Calculated properties

When unstrained Co0.25Ni0.75 (alloy, Fm-3m) is measured, the saturation moment per atom is 0.89 μB. r²SCAN predicts that Co1 Ni3 [R-3m, rhombohedral] (ε_biax = +3% in the (0001) plane, all other strains zero) has a net magnetic moment μ of 1.0 μ_B/atom. r²SCAN gives MnVAs2Br2 [Pm] a net magnetic moment μ of 0.7 μ_B/atom.